molybdenum at the coincidence-lattice interface of rhodium (111) with the nitrogen-terminated (0001) face of WC-type TaN (solute coverage 1 atom per 1.00 nm², 16:13 coincidence cell, 13.9° rotation, TaN strained 1.5% and 1.5%) was studied in PBEsol (remark: not checked against measurements; an idealized interface, with no sites tried inside the TaN), where its segregation energy from a substitutional site in bulk Rh (negative if bound) (most stable site) equals -0.44 eV.
Within LAK on r²SCAN geometries, an In atom (neighbours O at 2.11, 2.12, 2.13, 2.21 and 2.21 Å; nearest metal In at 3.21 Å; 4.72 Å from the defect) at an O vacancy holding one H (charge 0; as H on metal; the missing O was bonded to 4 In; nearest metals In at 1.9 Å, In at 2.0 Å, In at 2.5 Å, In at 2.9 Å and In at 4.1 Å) in In-Ga-Zn oxide (amorphous, 10:1:1 metal atomic ratio) (remark: not checked against measurements; a learned potential made the glass; it may ionize in a larger cell; the isotropic part lacks core polarization; this form is never the stable one in HSE06) is found to have an isotropic ¹¹⁵In hyperfine coupling of 46.1 MHz, a principal ¹¹⁵In hyperfine value (smallest in size) of 43.8 MHz, a principal ¹¹⁵In hyperfine value (middle in size) of 44.1 MHz and a principal ¹¹⁵In hyperfine value (largest in size) of 50.4 MHz.
Within DD-r²SCAN, a C_Si-Cl_C pair in 4H-SiC (P63mc, no. 186) (C_h–Si_k site pair, total magnetization 0 μ_B (q = +1) and 1 μ_B (q = 0)) is found to have a mass-weighted displacement ΔQ between the charge states (+1/0) of 1.55 amu^½ Å and a largest displacement of an atom between the charge states (+1/0) of 0.27 Å.
Within RPBE//r²SCAN+rVV10, the reaction N-Ga(NMe2)2* + NH3 → N-Ga(NH2)(NMe2)* + HNMe2 (co-reactant's ligand exchange; following N-H* + Ga(NMe2)3 → N-Ga(NMe2)2* + HNMe2; the grafted Ga is bonded to one NH and one NH2 of the surface) on GaN(10-10) passivated with one NH2 group per top-layer Ga and one H atom per top-layer N (calculated in a cell of 0.99 square nanometers) (remark: r2SCAN+rVV10 missed its lab check on barriers; a higher saddle may lie on the way; the path ends above the lowest product, and the step's own rise may be far lower) is found to have an overall barrier (largest rise from any state to a later one, desorption included) of 0.63 eV.
Within PBE0-D3(BJ)//ωB97X-D3(BJ), gas-phase abstraction from Ga(CH3)3 by atomic fluorine to form Ga(CH2)(CH3)2 and HF is found to have a reaction enthalpy at 298 K of -145.5 kJ/mol.
Within PBEsol, a 2-atom Sn cluster on TiN(111) terminated by a complete O layer at the positions of the next N layer (no reaction with the surface) (remark: the same calculation in r2SCAN+rVV10 missed its lab check; the heaped form may be barely stable, or a saddle; an idealized termination) is found to have an energy of the heaped or upright form less the flat-lying form of 1.55 eV.
Within HISS, F_O in amorphous In-Ga-Zn-O (In:Ga:Zn = 3:1:2) (per-site values, averaged) (remark: a learned potential made the glass; not checked against measurements; a lower hop is often missed; one hop doesn't show how mobile it is; the sites that gave a value needn't be typical) is found to have a lowest single-hop barrier (charge +1, F moves to another place) of 1.15 eV.
Within r²SCAN with HSE06 band edges, Pt_i in wurtzite BeO (P63mc, no. 186) (remark: a lower state may be missing; spin-orbit coupling matters here, and is left out; less sure for a partly filled d or f shell; the host's gap may be too narrow) is found to have a transition level above valence band (+1/0) of 3.60 eV, a transition level below conduction band (+1/0) of 5.97 eV, a transition level above valence band (0/-2) of 6.86 eV and a transition level below conduction band (0/-2) of 2.71 eV.
gaseous YI2(OH) (name: hydroxodiiodoyttrium) was studied in binary-encounter-Bethe (BEB) theory on G0W0 levels//ωB97X-D3(BJ) (remark: not checked against measurements), where its total electron-impact ionization cross section at 70 eV equals 17.7 Å², its total electron-impact ionization cross section at 100 eV equals 16.4 Å², its total electron-impact ionization cross section at 200 eV equals 12.2 Å², its total electron-impact ionization cross section at 500 eV equals 6.85 Å² and its total electron-impact ionization cross section at 1000 eV equals 4.09 Å².
Within r²SCAN+rVV10, a ferroelectric Pca2_1 Hf0.5Zr0.5O2(001) film sandwiched between O-terminated IrO2(100) electrodes under short-circuit conditions (8 cation planes thick, ordered alloy, rutile IrO2 strained to fit the film, abrupt single-domain model, polarization counted from cubic fluorite, with 1 O added for each outermost cation at its top interface, polarized toward the top interface, planes counted from the interface that the polarization points away from) (remark: not checked against measurements) is found to have an out-of-plane polar cation-anion offset in cation plane 8 of 0.35 Å.
Within PBEsol on r²SCAN geometries, amorphous Ta50Si20N30 with one Ta atom replaced by V (mean across local environments, one per site) (remark: not checked against measurements; a learned potential made the glass) is found to have a substitution energy (against bulk V and bulk Ta) of 0.19 eV.
Within PBEsol, a free-standing 0.68 nm thick (111) film of Pt (Fm-3m) (3 atomic layers, with 7.5 F atoms/nm² adsorbed in an ordered layer on the top face) is found to have a height of F above the film's highest atom of 1.64 Å and a shortest distance from adsorbed F to Pt of 2.15 Å.